Simulation summary

* orthorhombic Ca3AsN (Pnma): r2SCAN+rVV10 volumetric mass density 3.29 g/cm^3, E_hull (compound itself excluded from the hull) -139 meV per atom, energy of cohesion 4.23 eV per atom
* tetragonal CaCoNiSi2 (I-4m2): PBEsol volumetric mass density 4.85 g/cm^3, E_hull (compound itself excluded from the hull) 19 meV per atom, N(E_F) 0.76 per eV per atom
* CuCdAlTe3 (I-42d): r²SCAN volumetric mass density 5.44 g/cm^3, E_hull (compound itself excluded from the hull) 14 meV per atom, energy of cohesion 3.02 eV per atom
* tetragonal Zr4IrGa (I422): r²SCAN volumetric mass density 8.65 g/cm^3, E_hull (compound itself excluded from the hull) 53 meV per atom, energy of cohesion 6.05 eV per atom, N(E_F) 0.72 per eV per atom
* hexagonal MnNb3S6 (P6322): r2SCAN+rVV10 volumetric mass density 4.82 g/cm^3, E_hull (compound itself excluded from the hull) -16 meV per atom, energy of cohesion 5.56 eV per atom, N(E_F) 0.34 per eV per atom [observed: density = 4.78 g/cm³ (X-ray)]
* cubic HfW3N4 (Pm-3m): r²SCAN volumetric mass density 15.56 g/cm^3, E_hull (compound itself excluded from the hull) 681 meV per atom, energy of cohesion 6.46 eV per atom, N(E_F) 0.59 per eV per atom
* Y2MoO6 (P42/mnm): r²SCAN volumetric mass density 5.06 g/cm^3, E_hull (compound itself excluded from the hull) 127 meV per atom, energy of cohesion 6.52 eV per atom
* Li2ZnSnS4 (Pc): r²SCAN volumetric mass density 3.16 g/cm^3, E_hull (compound itself excluded from the hull) -18 meV per atom, energy of cohesion 3.52 eV per atom [observed: Li2ZnSnS4 (phase not stated): density = 3.173 g/cm³ (calculated from X-ray cell)]